Calculated properties

C20H16Cl4Cu4P4 (P-1, no. 2) was studied in rVV10, where its wavenumber of the lowest-lying optical phonon at the Brillouin zone centre (negative if imaginary) equals 27.95 1/cm.
Ga4GeSb2Se (I-42m, no. 121) was studied in PBEsol, where its wavenumber of the lowest-lying optical phonon at the Brillouin zone centre (negative if imaginary) equals 54.65 1/cm.
Within PBEsol, TiFe2Al (P4/mmm, no. 123) (under biaxial strain of -0.75% in the (100) plane) is found to have a wavenumber of the lowest-lying optical phonon at the Brillouin zone centre (negative if imaginary) of 202.0 1/cm.
Within HSE06+D3(BJ), C10H10Cl4N2Pt (C2/m) (at 2 GPa) is found to have a wavenumber of the lowest-lying optical phonon at the Brillouin zone centre (negative if imaginary) of 57.48 1/cm.
Within PET-OMat-S (machine-learned potential), Ag5Zn4 (I4/mmm, no. 139) is found to have a wavenumber of the lowest-lying optical phonon at the Brillouin zone centre (negative if imaginary) of 30.55 1/cm.
RbCu4Bi3 (P4/mmm) was studied in SevenNet-l3i5 (machine-learned potential), where its wavenumber of the lowest-lying optical phonon at the Brillouin zone centre (negative if imaginary) equals 27.48 1/cm.
Lu2NiGa (P4/mmm, no. 123) was studied in MACE-MPA-0 (machine-learned potential), where its wavenumber of the lowest-lying optical phonon at the Brillouin zone centre (negative if imaginary) equals 58.68 1/cm.
Within PET-OMat-S (machine-learned potential), CsBiS2 (R3m, no. 160) is found to have a wavenumber of the lowest-lying optical phonon at the Brillouin zone centre (negative if imaginary) of 37.50 1/cm.
Within PBEsol, Mo8Ru (I4/mmm, no. 139) is found to have a wavenumber of the lowest-lying optical phonon at the Brillouin zone centre (negative if imaginary) of 122.2 1/cm.
Within SevenNet-l3i5 (machine-learned potential), HfTiCSi (R3m, no. 160) is found to have a wavenumber of the lowest-lying optical phonon at the Brillouin zone centre (negative if imaginary) of 157.9 1/cm.
Within PET-OMat-S (machine-learned potential), LaYCu2Ni2 (P-3m1, no. 164) is found to have a wavenumber of the lowest-lying optical phonon at the Brillouin zone centre (negative if imaginary) of 74.61 1/cm.
NbTiIr6 (P-6m2) was studied in PET-OMAD-S (machine-learned potential), where its wavenumber of the lowest-lying optical phonon at the Brillouin zone centre (negative if imaginary) equals 109.6 1/cm.
Within EAM (force field), Pt7Al3 (C2/m, no. 12) is found to have a wavenumber of the lowest-lying optical phonon at the Brillouin zone centre (negative if imaginary) of 60.69 1/cm.
Within MACE-MPA-0 (machine-learned potential), Au6In5 (C2/m, no. 12) is found to have a wavenumber of the lowest-lying optical phonon at the Brillouin zone centre (negative if imaginary) of -38.46 1/cm.
Within HSE06, Ag6CdGa (P4/mmm, no. 123) is found to have a wavenumber of the lowest-lying optical phonon at the Brillouin zone centre (negative if imaginary) of 68.46 1/cm.
Within SevenNet-0 (machine-learned potential), Hf4Mo3 (R-3m, no. 166) is found to have a wavenumber of the lowest-lying optical phonon at the Brillouin zone centre (negative if imaginary) of 52.36 1/cm.